Simulation summary

Formula, Symmetry, System, Method, Result, expt.
tetragonal Li1 Mg1 Sb1, P4/nmm, -, PBEsol, unit cell dimension a 4.213 Å; lattice constant c 7.141 Å; density 4.009 g/cm^3; avg. NN distance rNN 2.808 Å, -
tetragonal Ba1 O6 Pb1 Ti2, I4mm, "(001) biaxial strain, ε = -0.8%", PBEsol, unit cell dimension a 5.509 Å; lattice constant c 8.373 Å; density 7.009 g/cm^3; avg. NN distance rNN 2.032 Å; minimum first-shell distance around Ba 2.749 Å; maximum first-shell bond length around barium 2.978 Å, -
monoclinic N7 Nb4 Ta3, C2/m, under 6 GPa, PBEsol, unit cell dimension a 13.32 Å; b 3.075 Å; lattice constant c 7.629 Å; density 11.62 g/cm^3; avg. NN distance rNN 2.153 Å; minimum first-shell distance around Ta 2.140 Å, -
SiGe, Pmma, -0.5% biaxial strain in the (001) plane, PBE, unit cell dimension a 3.937 Å; b 3.942 Å; lattice constant c 5.617 Å; density 3.837 g/cm^3; avg. NN distance rNN 2.399 Å; minimum first-shell distance around Si 2.380 Å, -
rhombohedral Ge1 Se1 Sn1 Te1, R3m, -, rVV10, unit cell dimension a 4.287 Å; lattice constant c 22.07 Å; density 5.643 g/cm^3; avg. NN distance rNN 2.892 Å, -
orthorhombic Fe1 Mn1 Ni1, Fmm2, under uniaxial strain of +1% in the [100] direction, PBE, unit cell dimension a 3.531 Å; b 3.565 Å; lattice constant c 10.57 Å; density 8.462 g/cm^3; avg. NN distance rNN 2.476 Å; minimum first-shell distance around Fe 2.461 Å, -
monoclinic Pt1 S4 Sn1, C2/m, "(001) biaxial strain, ε = +3%", PBE+D3(BJ), unit cell dimension a 12.86 Å; b 3.723 Å; lattice constant c 6.216 Å; density 5.707 g/cm^3; avg. NN distance rNN 2.433 Å; minimum first-shell distance around S 2.395 Å, -
tetragonal Hf2 O6 Sn1 Sr1, P4/mmm, under 2 GPa, PBEsol, unit cell dimension a 4.098 Å; lattice constant c 8.200 Å; density 7.952 g/cm^3; avg. NN distance rNN 2.216 Å; minimum first-shell distance around Hf 2.049 Å; maximum first-shell bond length around hafnium 2.051 Å, -
trigonal Ga1 In1 N2, P3m1, -, PBE, unit cell dimension a 3.393 Å; lattice constant c 5.554 Å; density 6.375 g/cm^3; avg. NN distance rNN 2.016 Å; minimum first-shell distance around In 2.122 Å; maximum first-shell bond length around indium 2.193 Å, -
Hf2ZrTiO8, P2, +0.8% uniaxial strain along [001], PBE, unit cell dimension a 5.593 Å; b 5.588 Å; lattice constant c 5.969 Å; density 6.317 g/cm^3; avg. NN distance rNN 2.018 Å; minimum first-shell distance around O 1.971 Å, -
Rb2CdSeSO6, R-3m, -, r2SCAN, unit cell dimension a 5.673 Å; lattice constant c 39.27 Å; density 4.465 g/cm^3; avg. NN distance rNN 1.935 Å, -
hexagonal Co2 Si1, P6̄2m, under 5 GPa, PBEsol, unit cell dimension a 5.708 Å; lattice constant c 3.396 Å; density 7.587 g/cm^3; avg. NN distance rNN 2.229 Å; mean radius of the first coordination shell around the cobalt site 2.438 Å, "Co2 Si1 (α (orthorhombic), Pnma) at ambient pressure: density 7.42 g/cm³"